DFT results

Compound  Case  Method  Remark  net Rh deposition per ALD cycle at 100 °C [atoms/nm²]
thermal ALD of Rh on Rh(111) from Rh(acac)(CO)2, then SiH4  doses: 10 Pa for 2 s then 100 Pa for 10 s, with 5 s purges, acac: acetylacetonate  a mean-field microkinetic model on r²SCAN+rVV10//rev-vdW-DF2 (worse than guessing on published processes)  this model missed its lab check; the model has no sink for the precursor's carbon, so any that stays limits growth; saturation is unsure, as dense layers rebuild the surface; the slab's lower magnetic state isn't used; no growth of Rh, with solid Rh3Si4 favoured; that may be false, as this functional puts deposition too far uphill  0.00